First-principles data

L21 ScAg$_2$In
functional: r2SCAN+SOC
remark: doubtful
N(E) within ~0.4 eV of E$_F$: 0.426 states/eV per atom